Simulation summary

aluminum indium tungsten oxide AlIn$_{5}$WO$_{12}$ (P1, no. 1)
functional: HSE06@PBE
calculated E$_{g}$: 3.57 eV

silver(I) oxide (P4$_{2}$/nnm, no. 134), neutral missing oxygen atom, 24-atom supercell at +1.5% (001) epitaxial strain
functional: PBEsol
average displacement of first-nearest-neighbor atoms away from the defect site: -0.356 Å
maximum host-atom displacement: 0.358 Å